First-principles data

| formula | symmetry | system | theory | modulus of rigidity (Hill average) [GPa] | VRH-averaged elastic modulus E [GPa] | c$_{11}$ [GPa] | c$_{12}$ [GPa] | c$_{44}$ [GPa] | isotropic Poisson ratio (VRH) |
|---|---|---|---|---|---|---|---|---|---|
| pyrite-type RuS$_{2}$ | Pa$\bar{3}$ | pressurized to 9 GPa | PET-OMAD-S (machine-learned potential) | 131.6 | 330.0 | 474.4 | 97.88 | 103.2 | 0.254 |